AlCuSeS [I212121, No. 24] was studied in DFT-r2SCAN, where its r2SCAN high-frequency relative permittivity equals 6.38.

Within the study of doping limits (r2SCAN+rVV10, against HSE06's band edges), GaMg2NaTe4 [Pmn21, No. 31] is found to have a VBM-referenced Fermi energy at the hole-doping limit of 0.91 eV, an n-type Fermi-level limit below E_C of 1.05 eV and a lower of the n-type and p-type doping limits of 0.91 eV.